First-principles data

At the DFT-r2SCAN level, an isolated sheet of H2FeO2 (+0.5% biaxial strain in its plane) shows a magnetic moment of 0.80 μB/atom. At the DFT-PBE level, hafnium silicate (space group R-3m) (-0.75% biaxial strain in the (0001) plane) shows an electron effective mass of 0.66 m_e.